{"compound": "K2CoTiS4", "space_group": "Fddd", "method": "r2SCAN+rVV10", "hole effective mass along a [mₑ]": 1.9, "hole mass along the b-axis [mₑ]": 8.8, "hole effective mass along the c axis [mₑ]": 16}
{"compound": "CsTl2InCl4", "space_group": "P2/m", "method": "r2SCAN+rVV10", "hole mass along the b-axis [mₑ]": 0.49, "effective hole mass 14° away from the [10−1] direction [mₑ]": 0.50, "effective hole mass 14° away from the [101] direction [mₑ]": 0.54}
{"compound": "CsLi6TaO6", "space_group": "R-3m", "method": "DFT-r2SCAN", "m* of holes parallel to the (001) plane [mₑ]": 1.6, "hole effective mass along the c axis [mₑ]": 4.2}
{"compound": "SrMg2P2", "space_group": "P-3m1", "method": "DFT-r2SCAN", "m* of holes parallel to the (001) plane [mₑ]": 0.68, "hole effective mass along the c axis [mₑ]": 0.78}
{"compound": "LiHf2VF11", "space_group": "C2/m", "method": "r2SCAN+U", "hole mass along the b-axis [mₑ]": 39}
{"compound": "C10H7NO2", "space_group": "P-1", "method": "r2SCAN+rVV10", "hole effective mass at 12° from the b axis [mₑ]": 5.2, "effective mass of holes at 13° to the bc-plane normal [mₑ]": 5.8, "hole effective mass at 5° from the normal to the ab plane [mₑ]": 21}
{"compound": "NaY(BH4)4", "space_group": "C2221", "method": "DFT-r2SCAN", "hole effective mass along a [mₑ]": 3.0, "hole effective mass along the c axis [mₑ]": 9.4, "hole mass along the b-axis [mₑ]": 19}
{"compound": "CeRhAs", "space_group": "Pnma", "method": "DFT-r2SCAN", "hole effective mass along the c axis [mₑ]": 1.2, "hole mass along the b-axis [mₑ]": 1.9, "hole effective mass along a [mₑ]": 14}
{"compound": "C10H18Cl3EuN2O5", "space_group": "P-1", "method": "r2SCAN+rVV10", "effective hole mass 3° away from the [110] direction [mₑ]": 3.1, "effective hole mass 23° away from the [1−10] direction [mₑ]": 9.7}
{"compound": "Na5LiNi2(CO3)2(PO4)2", "space_group": "Pm", "method": "r2SCAN+U", "hole effective mass along a [mₑ]": 15}
{"compound": "Rb3Dy3HfSe8", "space_group": "R-3m", "method": "r2SCAN+rVV10", "m* of holes parallel to the (001) plane [mₑ]": 0.47, "hole effective mass along the c axis [mₑ]": 7.9}
{"compound": "KZnPuO5", "space_group": "C2/c", "method": "DFT-r2SCAN", "effective mass of holes at 11° to the bc-plane normal [mₑ]": 1.6, "hole mass along the b-axis [mₑ]": 2.8, "hole band mass in a direction inclined at 11° to [001] [mₑ]": 6.7}